Computed values

1. molybdenum disilicide (MoSi2) (I4/mmm), B trapped at a vacancy of Mo: DFT (r2SCAN) (remark: not checked against measurements) log10 of the vacancy concentration per host atom required to trap 50% of the B at 100 °C -10.1, log10 of the vacancy concentration per host atom required to trap 50% of the B at 400 °C -6.1, log10 of the vacancy concentration per host atom required to trap 50% of the B at 800 °C -4.2